{"formula": "HgCl2", "sg": "Pnma", "case": "on the r2SCAN+rVV10 structure", "xc": "r²SCAN with spin-orbit coupling", "calculated band gap [eV]": 3.19, "lab value": "band gap = 4.4 eV"}
{"formula": "trigonal EuMg2Sb2", "sg": "P-3m1, No. 164", "case": "cell and ions relaxed in r2SCAN+rVV10", "xc": "B3LYP", "calculated least direct gap [eV]": 2.15}